First-principles data

## Ag3AsS3 (space group C2/c), -1% uniaxial strain along [001]
mBJ results
remark: doubtful
hole effective mass (harmonic mean over directions): 1.738 mₑ

## Hf1 O8 Si2 Ti1 (space group #119), (001)-plane biaxial strain: -1.2%
DFT (PBEsol) results
hole effective mass (harmonic mean over directions): 1.945 mₑ

## HfZrO4 (space group Pmmn), -0.8% uniaxial strain along [100]
DFT (PBEsol) results
remark: doubtful
hole effective mass (harmonic mean over directions): 1.171 mₑ

## Cd1 S3 Se2 Zn4 (space group #160)
DFT (PBEsol) results
hole effective mass (harmonic mean over directions): 0.325 mₑ

## beta-Si3N4
GFN1-xTB (tight binding) results
hole effective mass (harmonic mean over directions): 1.701 mₑ

## In1 N4 Sc2 Y1 (space group #166), (10-10)-plane biaxial strain: -1%
DFT (PBEsol) results
hole effective mass (harmonic mean over directions): 0.402 mₑ
E_strain: 3.362 meV/atom
average in-plane stress (σ_xx + σ_yy)/2 (tensile > 0): -4.240 GPa

## Mo1 S4 W1 (space group #187)
GLLB-SC results
hole effective mass (harmonic mean over directions): 0.769 mₑ

## Al2 As4 Ga3 Sb1 (space group #160)
r2SCAN+D4 results
hole effective mass (harmonic mean over directions): 0.178 mₑ

## Ga3 In1 O8 Zn2 (space group #166), constrained to the Zn2InAl3O8 lattice
SCAN results
remark: doubtful
hole effective mass (harmonic mean over directions): 2.681 mₑ

## As3 Ga3 In2 P2 (space group #160)
MS2 results
hole effective mass (harmonic mean over directions): 0.148 mₑ

## cubic LaAlO3 (space group Pm-3m), +2% biaxial strain in the (111) plane
DFT (PBE) results
remark: doubtful
hole effective mass (harmonic mean over directions): 0.873 mₑ

## Ge1 N4 Si2 (space group #6), (001)-plane biaxial strain: +1%
GFN1-xTB (tight binding) results
hole effective mass (harmonic mean over directions): 1.994 mₑ
E_strain: 2.179 meV/atom
average in-plane stress (σ_xx + σ_yy)/2 (tensile > 0): 2.994 GPa

## TiSiO4 (space group Cmmm), at 5 GPa
GLLB-SC results
hole effective mass (harmonic mean over directions): 2.172 mₑ

## C2 Hf1 Si1 (space group #186)
DFT (PBEsol) results
hole effective mass (harmonic mean over directions): 1.268 mₑ

## YIn5N6 (space group P-3m1)
DFT-LDA results
remark: doubtful
hole effective mass (harmonic mean over directions): 0.441 mₑ

## Al1 As3 In2 (space group #9)
DFT (PBEsol) results
hole effective mass (harmonic mean over directions): 0.069 mₑ